DFT results

Within r2SCAN, rock-salt InN(001) surface (film 14.0 angstroms in thickness) is found to have a mean distance to the nearest neighbour of 2.319 Å, a distance between the film's outermost nuclei of 11.62 Å and a shortest distance between two atoms of 2.311 Å. B1 PbSe(110) surface (film 19.2 angstroms in thickness) was studied in LDA, where its mean distance to the nearest neighbour equals 2.923 Å, its distance between the film's outermost nuclei equals 16.99 Å and its shortest distance between two atoms equals 2.856 Å.